Computed values

Compound; Space group; lab value; Theory; Result
Sn3Ce5; #140; -; r2SCAN; "closest Ce–Ce contact distance 3.11 angstrom; closest Sn–Sn contact distance 3.11 angstrom; nearest-neighbour Ce–Sn distance 3.26 angstrom"
AgCaSi; #44; -; r2SCAN; "absorption cross section per particle volume (C_abs/V) for a small sphere immersed in water, 400 to 700 nm 9.9 μm²/μm³; absorption cross section per particle volume (C_abs/V) for a small sphere immersed in water, 700 to 1350 nm 5.3 μm²/μm³"
Pd2LaSr2; #127; -; r2SCAN; "closest Pd–Pd contact distance 2.82 angstrom; nearest-neighbour La–Pd distance 3.09 angstrom; nearest-neighbour Sr–Pd distance 3.31 angstrom"
LaIrB; Cmce; -; r2SCAN; "unscreened intraband plasma energy 2.61 eV; smallest eigenvalue of the unscreened plasma frequency tensor 2.41 eV; first (lowest) plasmon energy 11.81 eV; solar absorptance αs (opaque) 51 %; visible light transmittance of a 10 nm film 31 %; hyperbolic bandwidth 0.00 eV"
In5Se; #123; -; r2SCAN; "R at λ = 450 nm 78 %; R at λ = 550 nm 78 %; R at λ = 633 nm 80 %; R at λ = 650 nm 81 %"
PaCl4; #141; density 4.72 g/cm³ (298 K); r2SCAN+rVV10; "G 21.4 GPa; Young modulus 54.7 GPa; Poisson coefficient 0.28; calculated density 4.71 g/cm³; modulus of hydrostatic compression 36.8 GPa; universal anisotropic index 1.6"
InZnPdIr; #47; -; r2SCAN; "electric field gradient Vzz at Pd 8.60 ×10²¹ V/m²; Pd-site field-gradient asymmetry parameter 0.35; absolute value of the nuclear quadrupole coupling constant of palladium 137 MHz; maximum palladium nuclear quadrupole resonance (NQR) frequency 40.2 MHz; electric field gradient Vzz at Zn 3.98 ×10²¹ V/m²; Zn-site field-gradient asymmetry parameter 0.29"
Sc3MnN4; #65; -; r2SCAN; largest on-site spin moment (sphere-integrated) 3.34 μ_B
Ca2AcUS6; R3; -; r2SCAN+rVV10; atomic volume 27.1 Å³/atom
Mn2SrBaO5; #123; -; HSE06; theoretical bandgap energy 2.86 eV
FeNaP2O8; #2; -; r2SCAN+U; magnetic moment per atom 0.00 Bohr magnetons per atom
RhBa6O2; #12; -; r2SCAN+rVV10; bulk modulus K 11 GPa
In4Ni2Ho5; #55; -; r2SCAN; "bare plasma frequency ωpl 2.94 eV; square root of the mean-square Fermi velocity 3.46 ×10⁵ m/s; resistivity–mean free path product (ρλ) 22.0 ×10⁻¹⁶ Ω m²; lowest plasma frequency ωp 1.73 eV; maximum plasma energy ħω_p 4.12 eV; ρλ product along the best axis 12.9 ×10⁻¹⁶ Ω m²"
Sc3Rh2Cu; P4/mmm; -; r2SCAN; "reflectance dip wavelength 420 nm; reflectivity at the dip 30 %"
Sr6As2PSe; P21/c; -; r2SCAN+rVV10; density of states at the Fermi level 0.21 per eV per atom
Bi4(P2Se6)3; P-1; -; r2SCAN+rVV10; "Bader partial charge averaged over Bi sites 1.19 e; Bader partial charge averaged over P sites 0.40 e; Bader partial charge averaged over Se sites -0.40 e"
VCo2Te6; #12; -; r2SCAN+rVV10; "3d orbital population per Co atom (occupied states) 8.0; centroid of the occupied Co 3d PDOS (EF = 0) -1.82 eV; 3d orbital population per V atom (occupied states) 3.9; centroid of the occupied V 3d PDOS (EF = 0) -1.84 eV; 5s orbital population per Te atom (occupied states) 1.9; centroid of the occupied Te 5s PDOS (EF = 0) -11.46 eV"
Sc6SbAs2P3; C2/m; -; r2SCAN; atomic volume 20.4 Å³/atom
PtNi2; #71; -; r2SCAN; "closest Ni–Ni contact distance 2.55 angstrom; nearest-neighbour Ni–Pt distance 2.56 angstrom"
Pt5Rh2Fe5; #12; -; r2SCAN; "magnetic polarization J 1.30 T; degree of spin polarisation at the Fermi energy -31 %"
TaCuFr2S4; #70; -; r2SCAN+rVV10; "E_hull 0.0 meV atom⁻¹; calculated density 5.48 g/cm³; DFT+SOC formation energy -1.279 eV/atom"
HfU2K3S6; #12; -; r2SCAN; "nearest-neighbour Hf–S distance 2.62 angstrom; nearest-neighbour U–S distance 2.81 angstrom; nearest-neighbour K–S distance 3.11 angstrom"
Tl2Pd5Li; #139; -; r2SCAN; "4d-projected local density of states at the Fermi level per eV per palladium atom 0.31; 6s-projected local density of states at the Fermi level per eV per thallium atom 0.16; 6p-projected local density of states at the Fermi level per eV per thallium atom 0.27"
Co3YSi2; #191; -; r2SCAN; "electric field gradient Vzz at Si -3.80 ×10²¹ V/m²; Si-site field-gradient asymmetry parameter 0.00"